At the HSE06 level, trirutile-type Ta2NiO6 shows an enthalpy of formation of -2.65 eV atom⁻¹.

At the r2SCAN+rVV10 level, inverse spinel SnZn2O4 (No. 74) shows an enthalpy of formation of -1.77 eV atom⁻¹.

According to HSEsol, Al6Ga16In8MgPoO48 (No. 5) has an enthalpy of formation of -2.12 eV atom⁻¹.

According to r2SCAN, Sn3PdEr3 (No. 12) has an enthalpy of formation of -0.86 eV atom⁻¹.

According to r2SCAN, CuAu-ordered GaAs0.5P0.5 has an enthalpy of formation of -0.48 eV atom⁻¹.

At the HSE06 level, Lu6Ge4O17 (No. 13) shows an enthalpy of formation of -2.88 eV atom⁻¹.

At the r2SCAN level, Zn9Ni2Sm (No. 141) shows an enthalpy of formation of -0.31 eV atom⁻¹.

At the HSE06 level, GaSm3O6 (No. 36) shows an enthalpy of formation of -3.21 eV atom⁻¹.